First-principles data

Q: What does HISS give for Na on C's site in C (Fd-3m) (net spin 1 μB at charge -2 and 0 μB at charge -3) (remark: an unsure charge correction; such values missed their lab check)?
A: The lattice relaxation energy in charge state -2, starting from the relaxed structure of charge state -3 is 0.16 eV, the electron–phonon coupling strength (Huang–Rhys factor) in charge state -2, from the geometry of charge state -3 is 3.6, the ħΩ (charge -2, -2/-3 configuration coordinate) is 44 meV, the lattice relaxation energy in charge state -3, starting from the relaxed structure of charge state -2 is 0.15 eV, the electron–phonon coupling strength (Huang–Rhys factor) in charge state -3, from the geometry of charge state -2 is 3.6 and the ħΩ (charge -3, -2/-3 configuration coordinate) is 41 meV.

Task: estimate the HSEsol result for the Nb-Y pair (Nb_Hf–Y_Hf) in monoclinic hafnium oxide (most favourable atomic arrangement for each defect charge) (remark: the supercell may bias an open shell's anisotropy; not checked against measurements).
Answer: biaxial strain coefficient of the formation energy ((001) plane, tensile strain positive) in charge state -1, Fermi energy at the valence-band maximum -115 meV/% and dE_f/dε (uniaxial stress ∥ [100], tensile ε > 0, q = -1, EF = E_VBM) -82 meV/%